When cubic Co₃InN [Pm-3m] is calculated with r2SCAN, the formation energy is 0.0 eV per atom.
When Pb2PO3F3 [Cc] is calculated with r2SCAN+rVV10, the net magnetization is 0.0 μ_B/atom.
When Mn2FeNbO6 [R3] is calculated with r2SCAN+U, the net magnetization is 0.5 μ_B/atom.
When NaB2AsO6 [C2/c] is calculated with r2SCAN, the net magnetization is 0.0 μ_B/atom.
We ran r2SCAN on rhombohedral AgF₆Li [R-3] and found that its V/N is 12 Å³/atom.
We ran r2SCAN+rVV10 on Cu2Sb-type MnZnSb [P4/nmm] and found that its crystallographic density Dx is 7.36 g/cm3, its signed distance to the hull of all other phases (positive above) is 38 meV/atom, its cohesive energy (E_coh) is 2.77 eV per atom and its DOS at EF is 0.44 per eV per atom. As measured, it has a density of 7.11 g/cm³ (ZrSiSe type, refined occupancies Mn 0.889, Zn 0.942, X-ray diffraction).
When triclinic ILuO₇S [P-1] is calculated with r2SCAN+rVV10, the net magnetization is 0.0 μ_B/atom.
When orthorhombic Bi₂K₂Zn [Ibam] is calculated with r2SCAN+rVV10, the formation energy is -0.2 eV per atom.
When monoclinic CsFe₂KS₄ [C2] is calculated with r2SCAN, the computed direct band gap is 1.51 eV.
When tetragonal KLiSe [P4/nmm] is calculated with HSE06, the computed direct band gap is 3.56 eV.
When rock-salt HgSe [Fm-3m] is calculated with r2SCAN, the crystallographic density Dx is 9.83 g/cm3, the signed distance to the hull of all other phases (positive above) is 144 meV/atom, the cohesive energy (E_coh) is 1.61 eV per atom and the DOS at EF is 0.59 per eV per atom. Experimentally, HgSe (F-43m) has a density of 8.25 g/cm³ (300 K) and a cohesive energy of 1.82 eV per atom (298 K).
We ran HSE06 on B2O3 [C2] and found that its computed band gap is 7.5 eV. In the lab, B2O3 (amorphous) shows an optical gap of 7.2 eV.